short-circuited thin-film capacitor of (001)-oriented P4mm BaTiO3 contacted by the RuO2 planes of two SrRuO3(001) electrodes, 17 cation planes thick, ending in BaO, cubic perovskite SrRuO3 strained to fit the film, abrupt single-domain model, with Pb in place of all the outermost cations at its top interface
functional: RPBE on r2SCAN+rVV10 geometries
remark: not checked against measurements
energy difference between the polarities (polarized up minus down): 0.04 J/m²